crystal & space group & system & theory & result \\
\hline
HfNNb & Pmn2$_1$, orthorhombic & - & HSE & density of electronic states g(E) within roughly 0.2 eV on either side of the Fermi level 0.168 states/eV per atom \\
C$_2$SeSnTi$_4$ & P$\bar{6}$m2, hexagonal & in the Zr$_4$SnC$_2$Se lattice & r²SCAN & density of electronic states g(E) within roughly 0.2 eV on either side of the Fermi level 0.545 states/eV per atom \\
MoW$_3$Zr$_6$ & Amm2, orthorhombic & - & GGA-PBEsol & density of electronic states g(E) within roughly 0.2 eV on either side of the Fermi level 1.520 states/eV per atom; G$_{VRH}$ 28.26 GPa; E$_{VRH}$ 79.17 GPa; ν$_H$ 0.401; polycrystalline longitudinal sound velocity 4.045 km/s; transverse acoustic velocity v$_T$ in polycrystalline form 1.647 km/s \\
NbV3C4 & Pmmm & - & rev-vdW-DF2 & density of electronic states g(E) within roughly 0.2 eV on either side of the Fermi level 0.535 states/eV per atom \\
AlPd$_2$Zr & Fm$\bar{3}$m, cubic & in the ZrPd$_2$In lattice & LDA+SOC & density of electronic states g(E) within roughly 0.2 eV on either side of the Fermi level 0.723 states/eV per atom; mean Fermi velocity ⟨v$_F$⟩ 3.941 10⁵ m/s \\
Cu3AsS4 & P-43m & +2% uniaxial strain along [110] & OFR2 & density of electronic states g(E) within roughly 0.2 eV on either side of the Fermi level 0.330 states/eV per atom; total energy per atom referenced to zero strain 1.698 meV per atom; σ (uniaxial, tension positive) 1.346 GPa \\
W2PtAg & Amm2 & - & vdW-DF3-opt2 & density of electronic states g(E) within roughly 0.2 eV on either side of the Fermi level 0.837 states/eV per atom \\
Cu$_5$Ta & P$\bar{6}$2m, hexagonal & - & HSE & density of electronic states g(E) within roughly 0.2 eV on either side of the Fermi level 0.291 states/eV per atom \\